* Cu4Rh3 in I4/mmm, no. 139: GGA-PBEsol elastic stiffness constant C33 229.7 GPa, elastic stiffness constant C44 130.3 GPa, ν_VRH 0.330
* HfZr2TiS8, neutral S vacancy (site 1 of 8) in a sheet, 36-atom cell: HSE calculated largest eigenvalue gap in the neighborhood of the Fermi level 1.870 eV, calculated occupied-unoccupied gap 0.000 eV
* Sb2Zn(100) slab in P43212, no. 96, 8.9 Å slab: HSE calculated minimum direct band gap 1.430 eV
* Ba2HfO8Zr2 in C2/m, no. 12: OFR2 atomic volume 16 A^3/atom
* BaO3 in Aea2, no. 41: optB88-vdW atomic volume 17 A^3/atom
* IrO4Ru(110) slab in I41md, no. 109, 4.5 Å slab: HSE D(E) averaged from about 0.2 eV below to about 0.2 eV above E_F 0.494 states/eV per atom
* PdPtSi2S6 in Cm: r²SCAN+rVV10 mass density 4.399 g/cm³, mean NN distance 2.179 Å, unit-cell edge length a 14.04 Å, b lattice parameter 3.419 Å, lattice parameter c 9.124 Å, interaxial angle β in the conventional cell 108.5 °
* AlBa2 in I4/mmm, no. 139, neutral native barium interstitial, 27-atom host supercell: WC+SOC D(E) averaged from about 0.4 eV below to about 0.4 eV above E_F 0.991 states/eV per atom